Simulation summary

wurtzite CdS (P63mc) by PET-OMAD-S (machine-learned potential) -> shear modulus (Hill average) 16.61 GPa, Young's modulus (Hill average) 45.62 GPa, elastic constant C11 83.30 GPa, elastic constant C12 52.23 GPa, elastic constant C13 44.03 GPa, elastic constant C33 94.26 GPa [observed: shear modulus 15 GPa (hexagonal, polycrystal, 293 K), Young's modulus 42 GPa, C11 85.6 GPa, C12 58.1 GPa (wurtzite, 300 K), C13 46.16 GPa (hexagonal, single crystal, 298 K), C33 91.8 GPa (wurtzite)]